crystal & space group & theory & unit-cell edge length a [Å] & cell length b [Å] & length of lattice vector c [Å] & density ρ [g/cc] & average nearest-neighbor distance [Å] & conventional unit-cell parameter β [°] \\
\hline
TiNb4 & C2/m & r2SCAN & 13.82 & 4.610 & 2.829 & 7.821 & 2.809 & 98.85 \\